First-principles data

- Sr3AlN3 (0001) surface (space group P6_3/m): r²SCAN E_surf 0.61 J/m^2